DFT results

compound, space group, case, method, electron work function [eV]
YPtSi, Pnma, "(100) surface plane, terminated by a half layer of Y, with Si, Pt, Pt, Si and 2 Y beneath", r2SCAN, 2.40
LaMnCoGe2, I-4m2, "(101) surface, ending in Ge over Mn", r2SCAN, 4.61
LaCu₂, P6/mmm, "(0001) surface plane, La-terminated, with 2 Cu beneath", r2SCAN, 2.79
CePt₄In, F4̄3m, "(110) surface plane, CePt₂In-terminated, with 2 Pt beneath", r2SCAN, 3.46